Computed values

## In2CuAsS2 (I-4m2, #119)
r2SCAN+rVV10 results
net magnetization: 0.0 μB per atom

## GaGeI (Cmcm, #63)
r2SCAN+rVV10 results
net magnetization: 0.0 μB per atom

## rhombohedral BiFeO3 (R3c)
r2SCAN meta-GGA results
net magnetization: 0.0 μB per atom
experiment: BiFeO3 (perovskite): saturation moment per atom = 0.01 μB (in a saturating field, 5 K, weak ferromagnetism of canted antiferromagnet, epitaxial film, SQUID magnetometry)

## BaSbO2Cl (Cmcm, #63)
r2SCAN meta-GGA results
net magnetization: 0.0 μB per atom

## BaCuTeF (P4/nmm)
r2SCAN+rVV10 results
net magnetization: 0.0 μB per atom

## KZn4Sb3O12 (R3)
r2SCAN meta-GGA results
net magnetization: 0.0 μB per atom

## ordered InAs0.25P0.75 (I-42m, #121)
r2SCAN meta-GGA results
net magnetization: 0.0 μB per atom

## TeSe2 (P-3m1, #164)
r2SCAN+rVV10 results
net magnetization: 0.0 μB per atom